Computed values

Compound & Space group & Case & Method & Remark & Result \\
\hline
Ba2BiTaO6 & #12 & - & SevenNet-l3i5 (machine-learned potential) & - & formation energy from the elements -2.54 eV/atom \\
vanadium mononitride & #194 & - & r2SCAN+rVV10 & - & near-Fermi-level density of states (DOS, window half-width ≈ 0.4 eV) 0.445 states/eV per atom \\
Au7In3 & #5 & - & PBE+D3(BJ) & - & near-Fermi-level density of states (DOS, window half-width ≈ 0.2 eV) 0.281 states/eV per atom \\
AsSc3SeTe5 & #8 & - & DFT (LDA) & doubtful & near-Fermi-level density of states (DOS, window half-width ≈ 0.2 eV) 0.248 states/eV per atom \\
Pb3SnO & #221 & - & DFT-PBE & - & cell volume per atom 26.4 Å^3/atom \\
Pb2TiSnO6 & #38 & - & SevenNet-0 (machine-learned potential) & without LO-TO splitting & highest Γ-point phonon frequency 750 cm-1 \\
1T-tin(IV) sulfide & - & biaxial ε∥ = -2.4%, (0001) plane & PBE+D3 & - & energy relative to the unstrained structure 13.48 meV per atom; avg. in-plane stress (+ = tension) -3.860 GPa \\
HfZrTi2S8 & Cmm2 & - & DFT-PBE & - & cell volume per atom 21.5 Å^3/atom \\